Relaxed structures from a DFT study of interstitial F at the perfect screw dislocation in GaAs (F-43m)

They can include metastable forms and reference structures, such as a clean host or a free molecule. Learned potentials proposed many of the starting structures, and made any amorphous part.

The defect in the dipole's cell (As288FGa288, charge -1), relaxed in r2SCAN:
577
Lattice="21.2493 -19.6576 2.0034 20.655 19.6576 -2.0062 0 0 16.0337" pbc="T T T"
Ga 30.105 10.234 -0.973
As 27.774 9.468 -0.756
Ga 13.842 6.887 -0.668
As 13.847 9.34 -0.734
As 25.464 6.184 -0.564
Ga 16.158 10.177 -0.589
Ga 23.123 10.263 -0.567
Ga 25.429 13.56 -0.593
As 18.512 6.124 -0.501
Ga 20.821 6.966 -0.486
As 20.81 9.422 -0.527
As 16.162 12.632 -0.548
As 23.114 12.72 -0.506
Ga 18.466 13.476 -0.467
Ga 18.542 3.671 -0.36
As 18.44 15.93 -0.324
Ga 20.738 16.786 -0.295
Ga 40.73 0.403 0.025
As 20.663 19.235 -0.031
Ga 5.79 0.486 0.111
Ga 29.99 0.551 0.298
As 25.708 -3.663 0.372
Ga 14.122 -2.955 0.378
As 5.689 2.924 0.383
Ga 35.979 3.61 0.431
Ga 28.024 -2.805 0.484
As 33.673 2.738 0.605
Ga 8.006 3.696 0.62
As 11.853 -3.882 0.69
As 8.013 6.158 0.736
As 30.402 -6.942 0.831
Ga 11.809 -6.297 0.769
Ga 31.284 6.955 0.905
As 10.338 9.399 0.997
As 31.289 9.414 0.981
As 9.458 -6.968 1.117
Ga 10.332 6.94 1.072
Ga 32.701 -6.161 1.217
As 28.939 6.254 1.215
Ga 12.667 10.172 1.222
As 32.709 -3.67 1.31
As 12.729 2.783 1.335
Ga 28.949 3.83 1.292
Ga 26.615 10.282 1.292
As 15.02 6.089 1.382
Ga 24.302 7.001 1.447
As 17.326 9.378 1.432
As 24.295 9.457 1.421
As 26.616 12.744 1.363
Ga 14.98 13.446 1.439
Ga 7.04 -2.765 1.526
Ga 15.034 3.632 1.524
As 21.991 6.157 1.526
Ga 17.334 6.922 1.48
Ga 19.637 10.218 1.479
As 19.627 12.673 1.532
Ga 21.935 13.516 1.525
As 4.74 -3.638 1.584
Ga 35.035 -2.93 1.59
As 26.66 2.909 1.576
As 10.713 -0.569 1.658
As 19.712 2.85 1.681
Ga 22.014 3.701 1.665
As 21.9 15.969 1.68
As 34.889 -0.483 1.907
Ga 12.947 0.369 1.918
Ga 26.606 0.437 1.889
As 17.503 -0.453 2.021
As 24.339 -0.399 1.975
Ga 2.284 0.442 2.003
Ga 19.798 0.402 1.965
Ga 37.213 0.374 2.006
As 6.958 -0.331 2.094
As 20.008 -16.805 2.291
Ga 22.31 -15.95 2.305
As 22.198 -3.692 2.281
Ga 17.57 -2.905 2.271
Ga 24.506 -2.843 2.31
As 22.285 -13.497 2.441
As 19.916 -6.988 2.438
Ga 22.229 -6.146 2.439
As 15.268 -3.752 2.4
As 37.168 2.815 2.387
Ga 4.535 3.735 2.405
Ga 17.624 -12.743 2.489
Ga 24.598 -12.658 2.514
As 17.618 -10.285 2.54
As 24.595 -10.201 2.543
Ga 19.932 -9.444 2.487
Ga 15.276 -6.206 2.534
As 15.308 -13.583 2.59
As 26.917 -6.905 2.606
As 29.27 -3.635 2.619
Ga 10.612 -2.913 2.609
Ga 26.912 -9.359 2.677
As 9.179 3.01 2.721
Ga 32.473 3.635 2.743
Ga 12.963 -9.477 2.757
As 12.965 -7.027 2.77
Ga 29.258 -6.11 2.789
As 32.474 6.102 2.835
Ga 30.024 0.601 2.904
Ga 30.11 10.249 3.038
Ga 9.078 0.606 3.067
As 11.524 6.109 3.146
As 33.921 -7.035 3.215
Ga 8.288 -6.098 3.186
As 30.126 3.007 3.25
Ga 11.526 3.642 3.234
Ga 13.843 6.917 3.343
Ga 27.78 7.011 3.275
As 13.832 9.378 3.279
As 27.782 9.467 3.269
As 8.314 -3.628 3.36
Ga 31.564 -2.919 3.366
As 25.465 6.192 3.446
Ga 16.151 10.189 3.419
Ga 23.121 10.255 3.442
Ga 25.427 13.551 3.407
As 18.506 6.112 3.507
Ga 20.816 6.958 3.52
As 20.809 9.414 3.48
As 16.142 12.645 3.458
As 23.115 12.711 3.5
Ga 18.453 13.483 3.542
As 36.225 -3.756 3.575
Ga 3.544 -2.831 3.647
As 16.22 2.809 3.587
Ga 18.531 3.656 3.65
Ga 25.487 3.738 3.561
Ga 38.522 -2.906 3.699
As 23.185 2.888 3.686
As 18.43 15.939 3.688
Ga 20.728 16.792 3.718
As 38.454 -0.454 3.948
As 27.905 -0.339 3.87
As 3.387 -0.393 3.99
As 20.959 -0.424 3.993
Ga 16.266 0.37 3.965
Ga 23.239 0.436 3.963
Ga 40.746 0.403 4.001
As 20.636 19.24 3.994
As 13.937 -0.484 4.068
Ga 5.654 0.442 4.074
Ga 33.893 0.365 4.059
As 23.481 -16.769 4.285
Ga 18.824 -15.998 4.327
As 18.737 -3.727 4.288
Ga 21.04 -2.874 4.257
As 31.661 -0.571 4.318
Ga 18.753 -6.181 4.433
As 25.69 -3.639 4.384
Ga 14.077 -2.928 4.385
As 5.711 2.909 4.392
As 18.8 -13.542 4.472
As 25.763 -13.471 4.526
Ga 21.113 -12.696 4.454
As 21.104 -10.239 4.494
Ga 23.421 -9.396 4.53
As 16.445 -7.022 4.523
As 23.41 -6.939 4.468
Ga 27.998 -2.779 4.451
Ga 35.98 3.631 4.456
Ga 14.142 -12.763 4.64
Ga 16.454 -9.477 4.561
Ga 25.732 -6.1 4.558
As 33.677 2.783 4.645
Ga 28.077 -12.651 4.699
As 14.142 -10.311 4.71
As 28.079 -10.201 4.707
As 11.743 -3.662 4.676
Ga 8.001 3.832 4.678
Ga 11.757 -6.147 4.771
As 7.991 6.251 4.755
Ga 30.406 -9.42 4.949
As 30.407 -6.966 4.878
Ga 31.28 6.939 4.906
As 10.334 9.42 5.013
As 31.286 9.401 4.983
As 9.449 -6.944 5.135
Ga 10.333 6.963 5.079
Ga 32.76 -6.304 5.215
As 28.96 6.163 5.236
As 32.804 -3.886 5.288
Ga 12.661 10.185 5.263
Ga 26.603 10.291 5.298
As 12.723 2.732 5.37
Ga 28.956 3.695 5.351
As 15.015 6.072 5.385
As 17.325 9.374 5.434
As 24.291 9.452 5.43
As 26.6 12.743 5.375
Ga 7.061 -2.808 5.5
Ga 15.031 3.608 5.539
As 21.986 6.158 5.533
Ga 17.329 6.915 5.487
Ga 24.296 6.996 5.458
Ga 19.638 10.217 5.484
As 19.633 12.674 5.531
Ga 14.971 13.443 5.462
Ga 21.943 13.521 5.527
As 4.747 -3.653 5.583
Ga 35.071 -2.96 5.594
As 26.638 2.931 5.581
Ga 9.041 0.556 5.674
As 19.711 2.85 5.686
Ga 22.014 3.704 5.667
As 21.913 15.976 5.681
Ga 26.738 0.492 5.848
As 35.136 -0.509 5.936
Ga 19.781 0.399 5.944
As 17.498 -0.462 5.969
As 6.833 -0.388 6.024
As 24.436 -0.381 5.979
Ga 2.276 0.441 6.048
Ga 37.376 0.374 6.019
Ga 12.853 0.328 6.131
As 20.007 -16.808 6.295
Ga 22.309 -15.958 6.308
As 22.208 -3.681 6.296
Ga 17.56 -2.91 6.264
Ga 24.518 -2.827 6.341
As 22.286 -13.503 6.448
As 19.915 -6.982 6.446
Ga 22.225 -6.139 6.444
As 15.26 -3.762 6.38
As 37.193 2.809 6.388
Ga 4.53 3.732 6.386
Ga 17.627 -12.734 6.501
Ga 24.598 -12.66 6.524
Ga 19.934 -9.438 6.499
Ga 15.273 -6.215 6.53
As 15.313 -13.568 6.61
As 17.62 -10.278 6.553
As 24.588 -10.207 6.55
As 26.902 -6.926 6.595
As 29.222 -3.658 6.582
Ga 12.958 -9.483 6.731
Ga 26.909 -9.382 6.682
As 12.956 -7.028 6.717
As 9.172 2.869 6.654
Ga 29.231 -6.12 6.829
Ga 10.609 -3.015 6.824
Ga 32.429 3.642 6.786
As 31.642 -0.592 6.914
As 32.458 6.107 6.85
Ga 30.105 10.234 7.044
As 10.697 -0.59 7.082
As 11.511 6.098 7.142
Ga 8.267 -6.106 7.208
Ga 31.558 -3.02 7.173
Ga 11.482 3.638 7.205
Ga 27.772 7.021 7.249
As 33.901 -7.022 7.29
As 30.122 2.871 7.335
Ga 13.84 6.89 7.346
As 13.844 9.342 7.28
As 27.774 9.468 7.26
As 8.271 -3.649 7.401
Ga 16.156 10.177 7.425
Ga 23.124 10.263 7.45
Ga 25.429 13.56 7.424
As 18.512 6.123 7.516
As 25.464 6.186 7.452
Ga 20.822 6.965 7.531
As 20.811 9.421 7.49
As 16.159 12.632 7.459
As 23.115 12.72 7.511
Ga 18.465 13.475 7.545
As 36.221 -3.761 7.606
Ga 3.561 -2.823 7.649
As 16.244 2.815 7.603
Ga 25.482 3.73 7.598
Ga 38.515 -2.91 7.72
As 23.175 2.891 7.69
Ga 18.543 3.67 7.658
As 18.442 15.929 7.693
Ga 20.739 16.785 7.722
As 27.774 -0.359 7.947
Ga 33.796 0.321 7.861
Ga 23.229 0.44 7.934
As 38.449 -0.462 8.02
As 3.486 -0.38 8.002
As 20.932 -0.42 7.986
Ga 16.43 0.379 7.97
Ga 40.728 0.4 8.042
As 20.663 19.234 7.986
As 14.188 -0.505 8.056
Ga 5.79 0.486 8.127
As 23.473 -16.767 8.298
Ga 18.834 -15.99 8.336
As 18.718 -3.721 8.292
Ga 21.022 -2.872 8.261
Ga 29.991 0.557 8.332
Ga 18.749 -6.177 8.444
As 25.701 -3.655 8.398
Ga 14.123 -2.955 8.395
As 5.689 2.925 8.399
Ga 35.975 3.606 8.448
As 18.805 -13.538 8.479
As 25.764 -13.472 8.538
Ga 21.115 -12.696 8.46
As 21.103 -10.243 8.502
Ga 23.417 -9.402 8.539
As 16.436 -7.015 8.534
As 23.382 -6.948 8.468
Ga 25.694 -6.122 8.54
Ga 28.014 -2.769 8.459
Ga 16.444 -9.472 8.571
As 33.669 2.732 8.621
Ga 8.004 3.7 8.636
Ga 14.128 -12.748 8.653
Ga 28.075 -12.633 8.739
As 14.122 -10.284 8.719
As 28.083 -10.191 8.725
As 11.853 -3.882 8.707
Ga 11.81 -6.297 8.787
As 8.01 6.163 8.751
Ga 31.285 6.956 8.922
Ga 30.405 -9.371 8.963
As 30.347 -6.912 8.95
As 10.338 9.393 9.003
As 31.29 9.414 8.998
As 9.458 -6.968 9.135
Ga 10.332 6.94 9.081
Ga 32.674 -6.158 9.235
As 28.939 6.257 9.232
Ga 12.664 10.177 9.236
As 32.711 -3.669 9.314
As 12.729 2.783 9.349
Ga 28.948 3.834 9.309
Ga 26.615 10.282 9.309
As 15.019 6.09 9.396
As 17.325 9.378 9.447
As 24.296 9.457 9.438
As 26.615 12.744 9.38
Ga 14.984 13.447 9.447
Ga 7.04 -2.765 9.543
Ga 15.033 3.633 9.54
As 21.991 6.157 9.543
Ga 17.333 6.923 9.496
Ga 24.302 7 9.465
Ga 19.637 10.218 9.495
As 19.626 12.673 9.545
Ga 21.934 13.516 9.54
As 4.74 -3.638 9.601
Ga 35.036 -2.932 9.601
As 26.659 2.914 9.591
As 10.712 -0.567 9.675
As 19.713 2.85 9.698
Ga 22.016 3.7 9.682
As 21.9 15.969 9.698
As 34.887 -0.485 9.925
Ga 12.947 0.369 9.934
Ga 26.608 0.445 9.92
As 17.505 -0.454 10.039
As 24.336 -0.388 9.988
Ga 2.284 0.441 10.02
Ga 19.799 0.402 9.984
Ga 37.211 0.373 10.023
As 6.958 -0.331 10.111
As 20.004 -16.809 10.308
Ga 22.306 -15.955 10.322
As 22.19 -3.695 10.293
Ga 17.572 -2.905 10.288
Ga 24.489 -2.828 10.33
As 15.269 -3.752 10.417
As 37.166 2.814 10.404
Ga 4.535 3.736 10.422
As 22.277 -13.505 10.458
Ga 17.622 -12.744 10.506
Ga 24.587 -12.667 10.532
Ga 19.93 -9.444 10.506
As 19.918 -6.988 10.454
As 26.857 -6.948 10.543
Ga 22.234 -6.152 10.47
As 29.3 -3.527 10.535
As 15.306 -13.586 10.606
As 17.616 -10.286 10.557
As 24.577 -10.217 10.561
Ga 15.278 -6.206 10.552
Ga 10.612 -2.912 10.627
Ga 26.889 -9.377 10.675
As 9.177 3.013 10.738
Ga 12.964 -9.476 10.774
As 12.967 -7.027 10.787
Ga 32.473 3.636 10.76
Ga 29.994 0.606 10.943
As 32.475 6.103 10.852
Ga 29.126 -5.994 10.954
Ga 9.077 0.61 11.083
Ga 30.11 10.25 11.055
As 33.928 -7.03 11.222
Ga 8.288 -6.098 11.203
Ga 11.526 3.642 11.248
As 11.524 6.107 11.159
As 30.126 3.014 11.267
Ga 27.78 7.012 11.292
As 13.833 9.378 11.291
As 27.782 9.468 11.286
As 8.314 -3.627 11.377
Ga 31.572 -2.886 11.363
Ga 13.841 6.918 11.358
Ga 16.151 10.191 11.434
Ga 25.426 13.551 11.424
As 18.505 6.112 11.523
As 25.465 6.192 11.464
Ga 20.816 6.958 11.537
As 20.808 9.414 11.497
Ga 23.121 10.255 11.459
As 16.146 12.647 11.471
As 23.113 12.71 11.517
As 36.224 -3.756 11.589
As 16.219 2.81 11.603
Ga 25.49 3.737 11.581
Ga 18.455 13.484 11.557
Ga 38.52 -2.906 11.715
Ga 3.544 -2.831 11.665
As 23.186 2.89 11.704
Ga 18.531 3.656 11.667
As 18.427 15.939 11.705
Ga 20.726 16.792 11.735
As 27.894 -0.368 11.877
As 38.455 -0.454 11.964
As 3.387 -0.393 12.007
As 20.962 -0.424 12.011
Ga 16.267 0.371 11.982
Ga 23.241 0.438 11.982
Ga 40.746 0.402 12.017
As 20.636 19.241 12.01
As 13.938 -0.483 12.084
Ga 5.654 0.443 12.091
Ga 33.897 0.373 12.078
As 23.481 -16.769 12.302
Ga 18.822 -15.999 12.344
As 18.738 -3.728 12.306
Ga 21.041 -2.875 12.274
As 31.664 -0.551 12.34
As 25.663 -3.624 12.383
Ga 14.079 -2.927 12.402
As 5.71 2.909 12.409
As 18.798 -13.543 12.489
As 25.763 -13.471 12.542
Ga 21.11 -12.696 12.472
As 21.103 -10.241 12.512
Ga 23.415 -9.383 12.546
As 16.45 -7.022 12.542
As 23.434 -6.932 12.485
Ga 18.761 -6.182 12.453
Ga 28.018 -2.879 12.453
Ga 35.983 3.636 12.473
Ga 16.455 -9.476 12.578
Ga 25.804 -6.089 12.556
F 28.152 -5.303 12.582
Ga 14.143 -12.762 12.657
Ga 28.076 -12.637 12.714
As 14.143 -10.31 12.727
As 28.081 -10.188 12.719
As 11.744 -3.662 12.693
As 33.681 2.79 12.662
Ga 7.998 3.838 12.695
Ga 11.758 -6.146 12.788
As 7.99 6.257 12.773
As 30.487 -7.013 12.888
Ga 31.281 6.94 12.922
Ga 30.428 -9.44 12.973
As 10.347 9.396 13.035
As 31.286 9.401 13
Ga 10.339 6.947 13.101
As 9.45 -6.944 13.152
Ga 32.794 -6.314 13.243
As 32.796 -3.887 13.297
As 28.96 6.166 13.254
Ga 12.669 10.18 13.281
Ga 26.602 10.291 13.315
As 12.722 2.734 13.388
Ga 28.955 3.698 13.366
As 15.014 6.072 13.401
As 24.291 9.452 13.448
As 26.599 12.743 13.391
Ga 7.06 -2.808 13.517
Ga 17.328 6.916 13.503
Ga 24.296 6.995 13.476
As 17.324 9.375 13.451
Ga 19.637 10.217 13.501
As 19.63 12.675 13.549
Ga 14.991 13.445 13.483
Ga 21.941 13.521 13.545
As 4.746 -3.654 13.6
Ga 35.062 -2.962 13.606
As 26.64 2.925 13.602
Ga 15.03 3.608 13.555
As 21.985 6.158 13.55
Ga 9.041 0.558 13.69
As 19.711 2.85 13.703
Ga 22.014 3.704 13.685
As 21.912 15.977 13.698
Ga 26.752 0.48 13.851
As 17.499 -0.461 13.986
As 35.14 -0.509 13.951
As 6.833 -0.388 14.041
As 24.441 -0.374 14.001
Ga 19.782 0.399 13.96
Ga 37.379 0.375 14.035
Ga 12.853 0.329 14.148
Ga 2.276 0.441 14.066
As 20.006 -16.809 14.311
Ga 22.307 -15.96 14.325
As 22.207 -3.685 14.316
Ga 17.562 -2.91 14.281
Ga 24.511 -2.821 14.342
As 15.261 -3.761 14.397
As 37.195 2.811 14.405
Ga 4.531 3.734 14.403
As 22.284 -13.507 14.464
Ga 17.629 -12.732 14.518
Ga 24.594 -12.663 14.539
Ga 19.936 -9.436 14.516
As 19.926 -6.981 14.468
Ga 15.275 -6.215 14.547
Ga 22.244 -6.145 14.453
As 15.315 -13.565 14.627
As 17.622 -10.276 14.571
As 24.584 -10.214 14.564
As 26.881 -6.961 14.646
As 29.264 -3.633 14.648
Ga 12.959 -9.482 14.747
Ga 26.906 -9.4 14.708
As 12.957 -7.027 14.734
Ga 29.198 -6.099 14.725
As 9.172 2.87 14.669
Ga 10.609 -3.014 14.84
Ga 32.431 3.642 14.802
As 31.659 -0.584 14.93
As 32.458 6.108 14.867
As 10.697 -0.59 15.097
Ga 8.266 -6.106 15.224
Ga 31.583 -3.011 15.204
Ga 11.483 3.636 15.227
As 11.512 6.094 15.168
As 33.934 -7.025 15.313
As 30.122 2.87 15.35
Ga 27.771 7.021 15.266
As 8.271 -3.649 15.417
As 36.214 -3.758 15.623
As 16.243 2.816 15.619
Ga 25.483 3.728 15.614
Ga 38.511 -2.907 15.738
Ga 3.56 -2.823 15.666
As 23.175 2.891 15.71
Ga 33.806 0.332 15.875
As 38.451 -0.46 16.037
As 3.486 -0.38 16.019
As 20.934 -0.42 16.004
As 27.781 -0.386 15.971
Ga 16.429 0.38 15.985
Ga 23.231 0.439 15.952
As 14.187 -0.504 16.072
As 23.474 -16.766 16.314
As 18.721 -3.721 16.312
Ga 21.025 -2.871 16.277
Ga 18.836 -15.988 16.353
As 18.808 -13.536 16.496
Ga 21.118 -12.694 16.477
As 21.108 -10.241 16.518
As 23.403 -6.946 16.496
Ga 18.751 -6.177 16.459
As 25.766 -13.47 16.553
Ga 16.445 -9.472 16.588
Ga 23.423 -9.4 16.554
As 16.437 -7.014 16.551
Ga 25.724 -6.123 16.593
Ga 14.129 -12.747 16.67
As 14.123 -10.283 16.736
Ga 28.077 -12.632 16.763
As 28.087 -10.189 16.753
Ga 30.417 -9.397 16.979
